Ag2 Cl6 Hf1 (P-31m) | r²SCAN+D3(BJ) | enthalpy of formation -1.48 eV atom⁻¹
Hf1 Mg1 Sc2 (R-3m), neutral hafnium vacancy, supercell size: 36 atoms, reference: pure elements | r²SCAN+rVV10 | defect formation energy 2.41 eV
Ni4ZnAl (C2/m), Co substituting for Ni (next to 3 Al, 7 Ni and 2 Zn), 1 in 24 | PBEsol | electronic DOS in a window of about ±0.4 eV centered on the Fermi energy 1.053 states/eV per atom | spin polarisation of the electronic states near the Fermi level -10.74 % | total magnetic moment per cell 2.197 μB | max. atomic spin moment m<sub>s</sub> 1.248 μB
Ag1 Pt2 Te3 (P-3m1), (0001)-oriented surface, 5.2-Å-thick slab | HSE06 | calculated smallest direct gap 1.398 eV